{"compound": "monoclinic In8Pb2AsP3", "space_group": "No. 6", "method": "PET-MAD-S 1.6 (machine-learned potential)", "formation energy [eV/atom]": -0.10}
{"compound": "monoclinic SrEuGa8", "space_group": "No. 12", "method": "MACE-MPA-0 (machine-learned potential)", "formation energy [eV/atom]": -0.44}